DFT results

PBEsol on HSE06 geometries run on ferroelectric orthorhombic HfO2, Zr(Hf)–Va(O) center, charge -1, spin 1/2, on the O site with 4 Hf at a mean 2.18 Å, about C1 symmetry, nucleus: Hf with 7 O at 2.04 to 2.22 Å, 3.93 Å from the atom with the most spin (remark: hardly checked against measurements for such a metal; the electron may be partly the host's own; the orbital term is left out, and may be large; the isotropic part lacks core polarization) finished: ¹⁷⁷Hf isotropic hyperfine parameter a_iso = 8.28 MHz, ¹⁷⁷Hf anisotropic hyperfine parameter b (A∥ = a + 2b) = 0.38 MHz